compound; case; functional; remark; distance from Mo to its nearest bonded F neighbour [angstrom]; longest Mo–F bond length [angstrom]; Mo–Al(surf) bond length [angstrom]; z coordinate relative to the highest non-hydrogen atom of the slab without adsorbate [angstrom]
bare Al(111); "Mo atom (in F4Mo; bonded to 4 F, and to Al of the surface) of reacted MoF6 (split into F4Mo (on Al) and 2 × F (on Al)), coverage 0.91 per nm²"; r²SCAN+rVV10; other products may be lower; 1.85; 2.10; 2.46; 2.1